gas-phase dissociation Ge(NH2)(dmamp) → Ge(dmamp) + NH2, dmamp: 1-dimethylamino-2-methyl-2-propoxo | B2GP-PLYP-D3(BJ)//ωB97X-D3(BJ) (remark: not checked against measurements) | BDE(0 K) 3.48 eV